Relaxed structures from a DFT study of an O vacancy near the interface of Al2SiO5 on GaN(0001)

They can include metastable forms and reference structures, such as a clean host or a free molecule. Learned potentials proposed many of the starting structures, and made any amorphous part.

A periodic cell (Al30Ga75H4N75O75Si15, charge +2), relaxed in r2SCAN:
274
Lattice="11.4785 0 0 -0.4415 11.47 0 0.5053 -0.5656 23.5528" pbc="T T T"
N 3.602 0.951 0.014
N 0.501 1.663 0.04
N 10.292 7.855 0.05
N 7.223 8.585 0.047
N 2.705 3.996 0.085
N 8.084 5.55 0.076
N 9.376 10.867 0.081
Ga 8.463 0.708 0.535
Ga 5.409 1.504 0.481
Ga 3.608 7.548 0.549
Ga 7.601 3.739 0.574
Ga 4.522 4.528 0.58
Ga 1.423 5.334 0.63
Ga 9.877 6.017 0.62
Ga 6.682 6.815 0.635
Ga 5.848 9.83 0.575
Ga 2.798 10.588 0.588
Ga 2.266 2.223 0.69
Ga 10.738 3.012 0.682
Ga 0.584 8.354 0.653
Ga 8.925 9.074 0.722
Ga -0.342 11.391 0.719
N 8.466 0.702 2.505
N 5.4 1.467 2.471
N 7.603 3.757 2.537
N 3.606 7.586 2.543
N 5.838 9.897 2.538
N 2.294 2.219 2.615
N 10.7 3.003 2.614
N 4.513 4.518 2.556
N 1.42 5.323 2.583
N 9.823 6.058 2.577
N 6.713 6.823 2.593
N 0.552 8.364 2.589
N 8.935 9.115 2.64
N 2.745 10.645 2.551
N -0.355 11.402 2.636
Ga 6.706 0.204 3.184
Ga 3.646 0.952 3.199
Ga 8.915 2.484 3.194
Ga 5.832 3.247 3.177
Ga 2.746 4.027 3.201
Ga 11.143 4.795 3.238
Ga 8.041 5.549 3.202
Ga 4.936 6.312 3.188
Ga 1.873 7.091 3.242
Ga 10.264 7.84 3.242
Ga 7.146 8.609 3.22
Ga 4.068 9.365 3.188
Ga 0.994 10.142 3.247
Ga 9.342 10.908 3.242
Ga 0.534 1.72 3.264
N 5.822 3.259 5.145
N 6.707 0.209 5.153
N 3.623 0.967 5.167
N 0.528 1.728 5.207
N 8.916 2.489 5.156
N 2.725 4.029 5.166
N 11.132 4.796 5.188
N 8.032 5.563 5.166
N 4.93 6.329 5.156
N 1.851 7.098 5.192
N 10.246 7.863 5.194
N 7.141 8.625 5.179
N 4.058 9.383 5.162
N 0.972 10.155 5.197
N 9.344 10.915 5.193
Ga 11.552 -0.053 5.837
Ga 8.465 0.717 5.822
Ga 5.385 1.481 5.799
Ga 2.298 2.247 5.817
Ga 10.679 3.01 5.808
Ga 7.591 3.771 5.777
Ga 4.493 4.546 5.779
Ga 1.42 5.315 5.825
Ga 9.803 6.074 5.803
Ga 6.69 6.84 5.798
Ga 3.618 7.603 5.82
Ga 0.534 8.373 5.836
Ga 8.902 9.127 5.829
Ga 5.816 9.896 5.81
Ga 2.74 10.654 5.827
N 7.592 3.779 7.738
N 4.474 4.559 7.738
N 11.527 -0.045 7.8
N 8.464 0.721 7.792
N 5.378 1.488 7.766
N 2.28 2.253 7.794
N 10.681 3.017 7.768
N 1.416 5.34 7.79
N 9.808 6.085 7.754
N 6.674 6.856 7.768
N 3.603 7.61 7.785
N 0.526 8.397 7.789
N 8.889 9.13 7.802
N 5.806 9.905 7.784
N 2.722 10.657 7.8
Ga 5.805 3.301 8.34
Ga 8.025 5.585 8.327
Ga 6.698 0.212 8.402
Ga 3.611 0.973 8.402
Ga 0.504 1.732 8.419
Ga 8.92 2.512 8.392
Ga 2.725 4.051 8.411
Ga 11.129 4.804 8.38
Ga 4.909 6.327 8.423
Ga 10.247 7.87 8.405
Ga 7.119 8.631 8.44
Ga 4.048 9.374 8.437
Ga 0.94 10.178 8.447
Ga 1.84 7.136 8.451
Ga 9.329 10.904 8.458
N 5.796 3.332 10.28
N 11.145 4.805 10.343
N 8.033 5.61 10.261
N 6.693 0.223 10.398
N 3.615 0.979 10.38
N 0.485 1.726 10.403
N 8.932 2.527 10.371
N 2.703 4.06 10.397
N 4.885 6.316 10.394
N 1.817 7.181 10.432
N 10.262 7.867 10.352
N 4.037 9.364 10.414
N 0.902 10.228 10.418
N 7.076 8.646 10.451
N 9.283 10.889 10.451
Ga 7.574 3.842 10.835
Ga 5.387 1.548 10.877
Ga 2.263 2.254 10.931
Ga 9.797 6.087 10.867
Ga 6.665 6.812 10.944
Ga 8.452 0.757 11.005
Ga 10.695 3.049 11
Ga 4.475 4.546 11.041
Ga 1.408 5.383 10.968
Ga 5.75 9.939 11.009
Ga 2.696 10.653 11.003
Ga 11.456 -0.034 11.096
Ga 3.594 7.59 11.147
Ga 0.487 8.46 11.085
Ga 8.891 9.06 11.089
H 9.048 8.703 12.578
O 5.529 1.881 12.708
O 7.568 3.854 12.683
O 9.77 5.693 12.708
O 6.79 6.419 12.729
O 2.271 2.03 12.809
O 2.751 10.282 12.778
O 8.298 1.04 12.904
O 11.181 3.191 12.913
O 4.164 4.143 12.906
O 1.18 5.632 12.874
O 3.571 7.213 12.947
O 0.373 8.963 12.912
O 11.027 0.386 12.979
O 5.366 10.32 13.206
Al 7.125 2.306 13.402
Al 11.162 4.889 13.445
Al 0.632 1.754 13.55
Al 8.176 5.411 13.507
Al 3.941 2.135 13.556
Al 2.312 6.575 13.914
Al 9.459 0.207 13.996
Si 3.768 10.621 13.951
O 8.09 10.032 14.086
O 4.038 0.656 14.424
Al 6.308 6.925 14.373
Si 4.306 4.609 14.462
Si 0.324 8.753 14.469
Si 6.45 10.015 14.456
O 8.056 6.865 14.722
O 8.739 4.383 14.831
O 5.57 5.447 14.904
O 6.116 8.53 14.912
O 1.311 7.553 15.016
O 10.435 8.049 14.959
Al 8.718 8.45 15.043
O 7.031 2.389 15.086
O 4.08 3.098 15.107
O 2.994 5.386 15.099
O 0.83 1.521 15.209
O 11.188 5.23 15.214
O 3.578 9.789 15.325
O 6.624 -0.364 15.555
O 9.655 0.746 15.609
O 0.561 9.986 15.707
Si 9.754 4.736 15.95
Al 11.459 6.735 16.335
Al 1.011 0.494 16.539
O 8.68 9.266 16.539
Si 6.638 2.499 16.586
Al 3.581 2.301 16.74
O 10.175 3.342 16.701
O 2.768 0.609 16.937
O 1.923 3.353 16.881
O 9.676 6.046 16.932
Al 3.21 10.475 16.88
O 5.316 1.6 16.974
Al 2.827 4.978 16.959
Al 9.531 1.615 17.083
Al 6.393 -0.019 17.202
O 6.754 3.897 17.309
O 1.432 6.081 17.272
Si 0.63 9.369 17.301
O 7.662 1.39 17.51
Al 0.337 3.2 17.52
O 11.321 8.05 17.535
O 3.856 6.488 17.596
O 2.226 9.059 17.619
O 4.064 3.811 17.717
O 11.36 1.444 17.796
O 6.696 6.708 17.752
O 4.501 10.74 18.027
Si 8.397 9.561 18.071
O 6.814 10.075 18.142
O 0.284 10.728 18.085
Al 8.419 6.558 18.248
Al 2.349 7.294 18.266
Si 5.262 6.774 18.468
Al 5.574 4.021 18.622
O 9.162 10.939 18.567
O 11.399 4.105 18.937
O 8.62 8.194 18.892
O 9.263 2.494 19.006
Al 11.043 0.19 19.159
O 4.827 8.171 19.16
Al 5.415 9.786 19.191
O 8.857 5.167 19.256
Al 7.67 1.805 19.493
Si 9.883 3.987 19.498
O 5.3 5.519 19.543
O 6.26 2.805 19.665
O 2.074 7.029 19.918
O 7.245 0.261 20.187
O 10.78 0.941 20.831
O 5.398 9.98 20.981
O 1.576 -0.43 21.105
O 10.283 3.691 21.112
O 2.346 4.756 21.247
O 7.91 2.318 21.281
O 1.511 2.569 21.3
O 9.371 7.177 21.34
O 6.302 7.512 21.319
O 2.914 9.115 21.313
O 8.052 9.755 21.328
O 4.68 2.734 21.413
O 0.366 6.054 21.441
Si 2.35 6.397 21.398
O 0.182 8.648 21.376
Si 6.326 3.034 21.512
O 6.71 4.589 21.496
Al 5.599 5.905 21.513
O 3.991 6.729 21.474
Si 6.809 10.751 21.475
Al 0.532 4.228 21.576
Al 4.569 8.461 21.592
Al 0.895 1.008 21.743
Al 9.592 2.12 21.667
Al 7.916 8.053 21.7
Al 3.11 3.265 21.789
Si 10.866 7.299 21.848
Si 1.473 9.593 21.761
H 4.072 0.392 22.546
H 8.523 5.007 22.608
H 9.871 10.227 22.614
N 7.197 -0.357 23.24
N 6.366 2.701 23.391
N 2.299 6.551 23.352
N 9.516 1.917 23.502
N 11.697 4.176 23.494
N 5.448 5.738 23.528
N 4.613 8.766 23.502
N 1.481 9.603 23.536

A periodic cell (Al30Ga75H4N75O75Si15), relaxed in r2SCAN:
274
Lattice="11.4785 0 0 -0.4415 11.47 0 0.5053 -0.5656 23.5528" pbc="T T T"
N 3.584 0.928 0.027
N 7.235 8.609 0.044
N 0.99 10.139 0.032
N 0.465 1.668 0.056
N 2.693 3.969 0.082
N 8.072 5.557 0.073
N 10.28 7.852 0.056
N 9.378 10.876 0.075
Ga 8.455 0.729 0.497
Ga 5.382 1.498 0.495
Ga 7.569 3.737 0.547
Ga 3.635 7.538 0.536
Ga 10.684 3.008 0.646
Ga 4.506 4.52 0.58
Ga 1.415 5.301 0.628
Ga 9.872 6.011 0.608
Ga 6.692 6.829 0.625
Ga 5.844 9.836 0.563
Ga 2.813 10.558 0.589
Ga 2.241 2.197 0.687
Ga 0.582 8.335 0.653
Ga 8.934 9.085 0.722
Ga -0.334 11.383 0.715
N 8.468 0.691 2.48
N 5.394 1.448 2.477
N 7.595 3.743 2.515
N 3.614 7.563 2.532
N 5.844 9.882 2.529
N 2.29 2.195 2.612
N 10.686 2.983 2.592
N 4.508 4.501 2.551
N 1.424 5.297 2.58
N 9.822 6.042 2.567
N 6.72 6.812 2.582
N 0.559 8.335 2.586
N 8.944 9.102 2.638
N 2.754 10.619 2.552
N -0.349 11.381 2.633
Ga 6.711 0.189 3.171
Ga 3.642 0.926 3.195
Ga 0.526 1.703 3.249
Ga 8.906 2.47 3.175
Ga 5.83 3.23 3.164
Ga 2.748 4 3.195
Ga 11.14 4.77 3.215
Ga 8.043 5.528 3.183
Ga 4.943 6.29 3.174
Ga 1.882 7.064 3.232
Ga 10.271 7.818 3.232
Ga 7.153 8.595 3.207
Ga 4.077 9.342 3.179
Ga 1.001 10.117 3.235
Ga 9.347 10.9 3.226
N 6.717 0.183 5.134
N 8.919 2.464 5.133
N 5.83 3.23 5.124
N 8.044 5.526 5.143
N 4.945 6.291 5.134
N 4.07 9.351 5.144
N 3.628 0.932 5.155
N 0.535 1.697 5.194
N 2.741 3.991 5.155
N 11.141 4.762 5.161
N 1.867 7.064 5.177
N 10.264 7.83 5.179
N 7.155 8.594 5.16
N 0.985 10.122 5.183
N 9.36 10.891 5.172
Ga 11.569 -0.088 5.829
Ga 8.478 0.69 5.798
Ga 5.389 1.455 5.782
Ga 2.309 2.211 5.812
Ga 10.684 2.979 5.787
Ga 7.593 3.738 5.77
Ga 4.509 4.511 5.776
Ga 1.43 5.274 5.797
Ga 9.813 6.038 5.781
Ga 6.705 6.802 5.774
Ga 3.641 7.567 5.8
Ga 0.553 8.341 5.826
Ga 8.922 9.1 5.801
Ga 5.828 9.867 5.794
Ga 2.752 10.619 5.82
N 5.376 1.458 7.733
N 10.691 2.978 7.737
N 7.593 3.733 7.726
N 4.502 4.511 7.731
N 1.434 5.278 7.745
N 9.825 6.038 7.725
N 6.701 6.8 7.727
N 3.641 7.56 7.746
N 5.826 9.866 7.75
N 11.559 -0.094 7.793
N 8.489 0.686 7.751
N 2.301 2.205 7.782
N 0.564 8.355 7.777
N 8.927 9.092 7.757
N 2.742 10.613 7.785
Ga 8.044 5.534 8.318
Ga 6.708 0.193 8.357
Ga 3.633 0.92 8.413
Ga 0.518 1.698 8.393
Ga 8.931 2.475 8.374
Ga 5.814 3.244 8.373
Ga 2.75 4.008 8.396
Ga 11.15 4.761 8.357
Ga 4.942 6.281 8.413
Ga 1.885 7.062 8.4
Ga 10.274 7.824 8.371
Ga 7.153 8.579 8.379
Ga 4.067 9.325 8.427
Ga 9.344 10.866 8.431
Ga 0.979 10.134 8.468
N 8.065 5.545 10.247
N 6.699 0.22 10.287
N 8.944 2.49 10.335
N 5.803 3.253 10.324
N 11.168 4.756 10.308
N 1.891 7.063 10.335
N 10.31 7.811 10.309
N 7.147 8.567 10.327
N 3.622 0.909 10.388
N 0.496 1.696 10.358
N 2.739 4.009 10.363
N 4.938 6.26 10.372
N 4.066 9.298 10.376
N 9.303 10.855 10.415
N 0.958 10.167 10.472
Ga 9.829 6.038 10.849
Ga 2.281 2.213 10.888
Ga 7.589 3.787 10.856
Ga 6.712 6.775 10.919
Ga 5.837 9.877 10.914
Ga 11.483 -0.06 11.048
Ga 8.433 0.715 10.96
Ga 5.382 1.457 10.954
Ga 10.693 3.01 10.973
Ga 1.434 5.306 10.962
Ga 0.58 8.327 10.984
Ga 8.919 9.013 11.022
Ga 4.496 4.508 11.067
Ga 3.637 7.528 11.127
Ga 2.788 10.576 11.091
H 9.084 8.636 12.501
O 5.914 10.294 12.643
O 2.206 2.108 12.749
O 7.554 3.812 12.704
O 9.793 5.666 12.694
O 6.849 6.406 12.71
O 8.322 1.075 12.828
O 5.401 1.762 12.834
O 0.983 8.243 12.791
O 11.096 0.377 12.912
O 11.088 3.171 12.88
O 4.172 4.167 12.91
O 1.186 5.476 12.864
O 3.572 7.085 12.901
O 3.123 10.335 12.876
Al 7.075 2.243 13.411
Al 0.595 1.801 13.522
Al 11.147 4.845 13.483
Al 8.199 5.418 13.494
Al 3.796 2.089 13.658
Al 2.159 6.671 13.802
Al 9.493 0.179 13.875
O 8.132 10.084 13.973
Si 6.441 10.045 14.11
Si 0.725 8.975 14.243
Al 6.399 7.025 14.344
Si 4.287 4.716 14.445
Si 2.667 10.591 14.392
O 10.63 9.114 14.51
O 3.212 0.726 14.617
O 8.204 7.079 14.605
O 5.949 8.625 14.68
Al 8.953 8.684 14.811
O 8.731 4.489 14.887
O 5.572 5.559 14.86
O 7.088 2.404 15.078
O 4.041 3.174 15.122
O 2.966 5.487 15.106
O 1.176 7.56 15.098
O 6.479 -0.286 15.154
O 0.727 1.778 15.204
O 11.19 5.25 15.26
O 9.694 0.762 15.451
O 3.514 10.21 15.834
Si 9.755 4.764 16.027
Al 0.108 6.763 16.418
O 8.656 9.272 16.384
Al 5.614 -0.386 16.634
Al 1.071 0.84 16.552
Si 6.653 2.437 16.573
O 0.772 10.563 16.725
O 5.279 1.521 16.828
Al 3.596 2.429 16.806
O 10.101 3.372 16.845
Al 9.48 1.384 16.995
O 1.801 3.508 16.987
Al 2.794 5.072 16.965
O 9.699 6.116 16.958
O 6.61 3.892 17.217
O 2.676 0.975 17.328
O 1.459 6.186 17.42
O 11.147 8.162 17.373
Al 2.672 10.64 17.377
O 7.758 1.604 17.517
Al 0.238 3.248 17.683
O 3.886 6.632 17.69
O 6.708 6.788 17.716
O 6.541 10.132 17.741
O 4.025 3.918 17.753
Si 8.159 9.713 17.8
O 11.313 1.399 17.861
Si 0.389 9.452 17.887
O 9.363 -0.264 18.224
Al 8.433 6.74 18.215
O 2.012 9.078 18.157
O 4.222 10.808 18.198
Al 2.4 7.346 18.44
Si 5.321 6.915 18.513
Al 5.581 4.102 18.597
O 8.455 8.454 18.789
O 11.313 4.108 19.14
O 11.289 10.262 19.121
Al 10.75 0.181 19.231
Al 5.458 10.073 19.207
O 8.816 5.309 19.264
O 4.975 8.319 19.269
Al 7.538 1.727 19.375
O 9.164 2.54 19.424
O 5.389 5.604 19.546
O 6.199 2.821 19.633
Si 9.758 4.088 19.644
O 7.092 0.079 19.956
O 2.064 6.974 20.045
O 10.681 0.905 20.895
O 5.347 10.031 21.076
O 1.738 -0.369 21.292
O 7.666 1.977 21.334
O 1.414 2.572 21.303
O 10.12 3.812 21.275
O 2.325 4.731 21.3
O 9.382 7.303 21.291
O 6.352 7.502 21.345
O 8.038 9.855 21.337
O 4.607 2.614 21.409
O 0.22 8.658 21.436
O 2.924 9.048 21.355
Al 9.435 2.142 21.536
Si 6.239 2.936 21.508
O 6.694 4.48 21.494
Al 5.668 5.88 21.502
O 0.277 6.029 21.461
Si 2.418 6.36 21.487
O 4.05 6.685 21.495
Al 4.605 8.444 21.524
Si 6.753 10.804 21.474
Al 0.458 4.237 21.567
Al 7.927 8.14 21.699
Al 0.828 0.994 21.753
Al 3.048 3.21 21.788
Si 10.868 7.321 21.85
Si 1.513 9.595 21.808
H 4.04 0.363 22.559
H 8.537 5.004 22.606
H 9.887 10.232 22.609
N 7.176 -0.339 23.25
N 9.465 1.936 23.429
N 6.313 2.694 23.414
N 2.312 6.527 23.365
N 11.689 4.174 23.508
N 5.472 5.72 23.526
N 4.626 8.742 23.491

A periodic cell (Al30Ga75H4N75O75Si15, charge +1, net moment 1 μB), relaxed in r2SCAN:
274
Lattice="11.4785 0 0 -0.4415 11.47 0 0.5053 -0.5656 23.5528" pbc="T T T"
N 3.597 0.941 0.023
N 0.995 10.144 0.038
N 0.483 1.674 0.076
N 2.703 3.982 0.095
N 8.081 5.548 0.075
N 10.288 7.852 0.06
N 7.232 8.589 0.051
N 9.383 10.867 0.083
Ga 8.462 0.709 0.522
Ga 5.401 1.5 0.474
Ga 3.62 7.549 0.547
Ga 7.589 3.736 0.569
Ga 4.517 4.525 0.582
Ga 1.422 5.32 0.634
Ga 9.874 6.015 0.616
Ga 6.688 6.815 0.634
Ga 5.857 9.834 0.572
Ga 2.812 10.577 0.602
Ga 2.258 2.21 0.695
Ga 10.719 3.014 0.688
Ga 0.584 8.342 0.667
Ga 8.932 9.076 0.726
Ga -0.332 11.385 0.723
N 8.46 0.691 2.497
N 5.394 1.454 2.468
N 7.594 3.747 2.533
N 3.605 7.575 2.542
N 5.838 9.887 2.536
N 2.29 2.202 2.62
N 10.688 2.991 2.619
N 4.508 4.507 2.556
N 1.417 5.307 2.585
N 9.815 6.047 2.574
N 6.712 6.815 2.591
N 0.548 8.345 2.6
N 8.932 9.106 2.643
N 2.748 10.631 2.562
N -0.359 11.387 2.642
Ga 6.702 0.193 3.179
Ga 3.643 0.937 3.2
Ga 8.903 2.472 3.188
Ga 5.825 3.233 3.17
Ga 2.743 4.01 3.195
Ga 11.134 4.783 3.228
Ga 8.034 5.536 3.194
Ga 4.935 6.299 3.18
Ga 1.873 7.074 3.238
Ga 10.258 7.826 3.239
Ga 7.142 8.599 3.216
Ga 4.069 9.351 3.187
Ga 0.992 10.126 3.243
Ga 9.337 10.9 3.237
Ga 0.526 1.708 3.257
N 6.696 0.188 5.146
N 8.902 2.469 5.147
N 5.813 3.236 5.136
N 4.927 6.306 5.144
N 3.617 0.942 5.165
N 0.519 1.706 5.199
N 2.722 4.002 5.154
N 11.12 4.772 5.171
N 8.021 5.542 5.155
N 1.848 7.073 5.184
N 10.235 7.842 5.187
N 7.128 8.607 5.173
N 4.052 9.363 5.156
N 0.965 10.133 5.191
N 9.333 10.899 5.187
Ga 11.544 -0.076 5.824
Ga 8.451 0.699 5.813
Ga 5.376 1.461 5.796
Ga 2.29 2.222 5.807
Ga 10.667 2.987 5.793
Ga 7.578 3.751 5.771
Ga 4.487 4.524 5.771
Ga 1.41 5.282 5.797
Ga 9.792 6.048 5.785
Ga 6.684 6.818 5.79
Ga 3.619 7.58 5.804
Ga 0.526 8.348 5.82
Ga 8.89 9.108 5.816
Ga 5.806 9.877 5.809
Ga 2.732 10.63 5.822
N 10.664 2.984 7.747
N 7.574 3.756 7.726
N 4.468 4.531 7.725
N 1.402 5.284 7.745
N 9.793 6.047 7.727
N 11.516 -0.077 7.784
N 8.441 0.697 7.778
N 5.363 1.464 7.76
N 2.27 2.216 7.777
N 6.668 6.83 7.756
N 3.607 7.581 7.756
N 0.518 8.356 7.768
N 8.871 9.105 7.782
N 5.785 9.881 7.781
N 2.705 10.625 7.794
Ga 5.793 3.274 8.344
Ga 8.016 5.558 8.323
Ga 6.677 0.189 8.401
Ga 3.6 0.94 8.399
Ga 0.492 1.704 8.397
Ga 8.901 2.49 8.376
Ga 2.718 4.015 8.388
Ga 11.117 4.771 8.357
Ga 4.905 6.297 8.415
Ga 1.846 7.069 8.386
Ga 10.227 7.832 8.366
Ga 7.101 8.607 8.428
Ga 4.025 9.341 8.436
Ga 0.922 10.137 8.432
Ga 9.31 10.882 8.432
N 8.905 2.506 10.342
N 5.785 3.303 10.283
N 11.126 4.765 10.309
N 8.027 5.587 10.254
N 1.843 7.069 10.319
N 10.235 7.824 10.298
N 6.661 0.197 10.396
N 3.6 0.936 10.37
N 0.47 1.693 10.371
N 2.703 4.013 10.357
N 4.888 6.286 10.378
N 7.05 8.626 10.433
N 3.997 9.327 10.417
N 0.869 10.159 10.412
N 9.256 10.876 10.408
Ga 7.562 3.825 10.843
Ga 5.362 1.524 10.902
Ga 2.252 2.221 10.903
Ga 9.796 6.053 10.866
Ga 6.66 6.789 10.942
Ga 0.513 8.325 10.944
Ga 8.425 0.741 10.982
Ga 10.667 3.016 10.974
Ga 4.457 4.525 11.033
Ga 1.396 5.309 10.952
Ga 8.878 9.043 11.037
Ga 5.71 9.912 10.995
Ga 2.659 10.617 11.01
Ga 11.434 -0.065 11.051
Ga 3.566 7.532 11.127
H 9.061 8.736 12.518
O 5.506 1.907 12.724
O 7.593 3.868 12.689
O 9.795 5.686 12.714
O 6.803 6.418 12.727
O 2.242 2.062 12.769
O 1.199 5.426 12.848
O 0.792 8.088 12.751
O 2.587 10.349 12.798
O 11.025 0.348 12.919
O 8.29 1.068 12.859
O 11.088 3.141 12.87
O 4.134 4.166 12.893
O 3.52 7.144 12.913
O 5.185 10.365 13.209
Al 7.12 2.323 13.399
Al 0.6 1.75 13.484
Al 11.152 4.819 13.472
Al 8.201 5.445 13.518
Al 3.903 2.223 13.563
Al 2.094 6.687 13.789
Al 9.431 0.155 13.919
O 7.9 10.083 13.953
Si 3.604 10.682 13.985
Si 0.408 8.814 14.171
O 3.928 0.733 14.427
Si 4.219 4.73 14.434
Al 6.319 6.961 14.367
Si 6.295 10.046 14.423
O 10.332 8.86 14.48
O 8.096 6.98 14.672
O 8.738 4.453 14.876
O 5.524 5.511 14.884
O 5.977 8.549 14.852
Al 8.688 8.621 14.886
O 0.809 1.691 15.15
O 7.043 2.425 15.08
O 4.026 3.207 15.105
O 2.915 5.508 15.074
O 1.044 7.511 15.064
O 11.219 5.171 15.249
O 3.394 9.87 15.367
O 6.522 -0.334 15.535
O 9.643 0.713 15.51
Si 9.79 4.701 15.997
O 8.49 9.31 16.43
Al 1.126 0.708 16.467
Al 0.092 6.724 16.456
O 0.771 10.444 16.505
Si 6.687 2.553 16.587
Al 3.604 2.425 16.761
O 10.145 3.281 16.756
O 1.896 3.438 16.926
Al 2.826 5.052 16.94
O 9.742 6.06 16.939
Al 2.893 10.51 16.926
O 2.803 0.833 17.039
O 5.326 1.696 16.97
Al 9.521 1.355 17.083
Al 6.213 0.038 17.159
O 6.786 3.953 17.313
O 1.49 6.15 17.397
O 11.209 8.14 17.427
O 7.649 1.427 17.503
Al 0.311 3.171 17.56
O 3.92 6.545 17.592
O 4.078 3.91 17.718
O 11.439 1.344 17.808
O 6.755 6.786 17.78
Si 0.536 9.444 17.781
O 2.172 9.055 17.932
Si 8.291 9.668 17.947
O 4.35 10.75 17.985
O 6.709 10.162 18.124
Al 8.496 6.662 18.238
O 9.506 -0.303 18.274
Al 2.467 7.334 18.374
Si 5.313 6.815 18.474
Al 5.596 4.066 18.612
O 8.639 8.356 18.82
O 11.398 4.089 18.979
O 0.049 10.305 19.032
O 9.272 2.5 19.115
Al 10.924 0.17 19.228
O 4.818 8.182 19.208
Al 5.298 9.836 19.154
O 8.896 5.238 19.255
Al 7.656 1.832 19.479
Si 9.873 4.014 19.525
O 5.349 5.559 19.547
O 6.245 2.83 19.66
O 2.089 7.007 19.99
O 7.293 0.284 20.189
O 10.748 0.919 20.892
O 5.39 10.012 20.957
O 10.259 3.727 21.151
O 1.755 -0.359 21.308
O 7.87 2.324 21.308
O 1.48 2.58 21.32
O 2.347 4.752 21.29
O 9.391 7.235 21.319
O 6.321 7.527 21.328
O 2.936 9.084 21.349
O 8.059 9.776 21.331
O 4.67 2.725 21.419
O 0.218 8.669 21.437
Si 6.311 3.035 21.518
O 6.709 4.587 21.508
Al 5.621 5.914 21.515
O 0.348 6.053 21.465
Si 2.38 6.389 21.453
O 4.02 6.719 21.509
Si 6.807 10.765 21.458
Al 0.519 4.237 21.584
Al 4.596 8.462 21.58
Al 9.562 2.14 21.656
Al 7.93 8.08 21.708
Al 0.884 1.015 21.776
Al 3.095 3.249 21.798
Si 1.516 9.604 21.813
Si 10.882 7.32 21.856
H 4.038 0.368 22.556
H 8.522 5 22.607
H 9.888 10.224 22.617
N 7.193 -0.357 23.234
N 6.35 2.703 23.402
N 2.307 6.542 23.372
N 9.502 1.923 23.499
N 11.693 4.176 23.509
N 5.458 5.734 23.539
N 4.63 8.764 23.503
